[HSE06] SiO2 layer on Si0.5Ge0.5(001) strained to match silicon in-plane, Si dangling bond (backed by two Si and one Ge, a centre of the Pb family) near the interface, 0.9 Å into the Si0.5Ge0.5 from interface 1, total charge 0, reaction: Si• + NH3 → Si-NH2 + H (remark: one path at one site in one model; the bonds that change differ from those named; the released atom ends up bonded, not free; may include a change elsewhere in the stack; the products have a lower arrangement; not checked against measurements): final-state energy, EFS, with the bare neutral dangling bond and NH3 in the gas phase as the energy zero = 0.21 eV